Simulation summary

* Lu$_3$Se$_2$S$_2$ [Cmmm]: r2SCAN+rVV10, from the Fermi surface mean plasma frequency 3.99 eV
* Ag3Sn4 [R-3m]: r2SCAN, from the Fermi surface mean plasma frequency 7.06 eV
* Ti$_4$Mo$_3$ [R$\bar{3}$]: r2SCAN, from the Fermi surface mean plasma frequency 3.08 eV
* TiAl$_3$ [I4/mmm]: r2SCAN, from the Fermi surface mean plasma frequency 3.34 eV
* MgWC$_2$ [R$\bar{3}$m]: r2SCAN, from the Fermi surface mean plasma frequency 4.12 eV
* Bi$_2$O$_3$F [Pn$\bar{3}$m]: r2SCAN+rVV10, from the Fermi surface mean plasma frequency 1.88 eV
* Si$_6$P [Pnma]: r2SCAN, from the Fermi surface mean plasma frequency 3.97 eV
* Ba$_2$CdTaO$_6$ [Fm$\bar{3}$m]: r2SCAN+rVV10, from the Fermi surface mean plasma frequency 3.03 eV
* ScHfAl [P6$_3$/mmc]: r2SCAN, from the Fermi surface mean plasma frequency 3.14 eV
* TiNb [Cmmm]: r2SCAN, from the Fermi surface mean plasma frequency 6.50 eV
* Sc$_4$Se$_3$S$_2$ [R$\bar{3}$m]: r2SCAN+rVV10, from the Fermi surface mean plasma frequency 2.31 eV
* Au$_8$Si$_3$ [Ibam]: r2SCAN, from the Fermi surface mean plasma frequency 4.00 eV
* Y5Ru2Bi [I4/mcm]: r2SCAN+rVV10, from the Fermi surface mean plasma frequency 2.46 eV
* LiSn$_4$ [P$\bar{6}$m2]: r2SCAN, from the Fermi surface mean plasma frequency 8.44 eV
* SrY2Te8Se2 [P-4m2]: r2SCAN, from the Fermi surface mean plasma frequency 7.03 eV
* MgAg$_2$Sn [Fm$\bar{3}$m]: r2SCAN, from the Fermi surface mean plasma frequency 5.63 eV
* YZr$_3$N$_4$ [Pm$\bar{3}$m]: r2SCAN, from the Fermi surface mean plasma frequency 7.27 eV
* TiWNi$_6$ [P$\bar{6}$m2]: r2SCAN, from the Fermi surface mean plasma frequency 3.16 eV
* PaOs$_2$ [Cmc2$_1$]: r2SCAN, from the Fermi surface mean plasma frequency 2.71 eV
* MgTaN2 [P63/mmc]: r2SCAN, from the Fermi surface mean plasma frequency 2.66 eV
* Mg$_7$Ti$_9$N$_{16}$ [R$\bar{3}$m]: r2SCAN, from the Fermi surface mean plasma frequency 2.67 eV
* K$_4$Sn$_3$Nb$_8$O$_{24}$ [R3m]: r2SCAN, from the Fermi surface mean plasma frequency 2.35 eV
* AlB2-type LuB$_2$: r2SCAN, from the Fermi surface mean plasma frequency 5.84 eV
* Cu11CoIn4S16 [P-4m2]: r2SCAN+rVV10, from the Fermi surface mean plasma frequency 2.65 eV